Computed values

| crystal | space group | case | theory | net magnetic moment μ [μ_B/atom] |
|---|---|---|---|---|
| Y2ScTiO6 | R-3 | - | r2SCAN | 0.10 |
| VHfS4 | I-4 | spins alternating (001) planes | MS-B86bl | 0.00 |
| ErMoO4 | I41/amd | - | PBEsol | 0.36 |
| Co3Au3Sn2 | Pm | +2% uniaxial strain along [010], other dimensions held | HSE06 | 0.00 |
| Fe2Co7Ni3 | Cm | - | r2SCAN | 1.70 |
| PrCoC2 | Cc | - | HSE06 | 0.50 |
| MnFePd2Ni4 | P4/mmm | -0.5% biaxial strain in the (001) plane | optB88-vdW | 1.19 |
| CoPtV2Si4 | Pm | - | LDA | 0.00 |